Calculated properties

At the r2SCAN ΔSCF level, a Vac_Se center in 2H-WSe₂ (2H polytype, at the measured lattice, charge 0, atom: W with 5 Se at 2.49 to 2.53 Å, 2.5 Å from the defect) (remark: such values missed their lab check, which had only other elements) shows a binding-energy shift of the W 4f photoemission peak from its position in the defect-free material of 0.00 eV, an initial-state W 4f binding-energy shift with respect to the pristine crystal of 0.04 eV and a final-state contribution to the W 4f core-level shift relative to the perfect crystal of -0.04 eV.